DFT results

| formula | space group | theory | result |
|---|---|---|---|
| NaPb2SbS4 | Cm | r2SCAN+rVV10 | formation enthalpy -0.7 eV atom⁻¹ |
| elpasolite InNaCs2Cl6 | - | r2SCAN+rVV10 | total magnetic moment per atom 0.0 μB/atom |